First-principles data

Compound, Space group, Method, Bulk modulus B_0 [GPa]
orthorhombic Ti4GeN2, Cmcm, DFT-r2SCAN, 201